{"formula": "MnP-type NiSi", "xc": "r2SCAN+rVV10", "ΔE_f [eV atom⁻¹]": -0.49, "experimental value": "formation enthalpy = -20.6 kcal/mol (298 K)"}
{"formula": "orthorhombic Zn2BeO3", "sg": "Imm2", "xc": "HSE06", "ΔE_f [eV atom⁻¹]": -1.91}
{"formula": "tetragonal BeGa2S4", "sg": "I-4", "xc": "PBEsol", "ΔE_f [eV atom⁻¹]": -0.81}
{"formula": "Ca2NdTaO6", "sg": "Pc", "xc": "r2SCAN", "ΔE_f [eV atom⁻¹]": -3.44}